First-principles data

* CuBiLaBaO₅ (space group P4mm): r2SCAN+U number of electrons in occupied 2p states per O atom 5.0, centroid of the occupied O 2p PDOS (E_VBM = 0) -2.73 eV